Calculated properties

Compound & Space group & Case & Theory & Remark & Result \\
\hline
silicon carbodiimide nitride & Aea2 & Sc incorporated on the C sublattice (Sc_C) & HSE06 & this charge state isn't settled & nearest-neighbour Sc–N distance, charge state -3 1.90 angstrom; Δr(Sc) from the lattice site, q = -3 1.61 angstrom \\
GaAl7N8 & Cm & Sc on Ga's site, an ordered alloy & HSE06 & - & nearest-neighbour Sc–N distance, charge state 0 2.02 angstrom; Δr(Sc) from the lattice site, q = 0 0.07 angstrom \\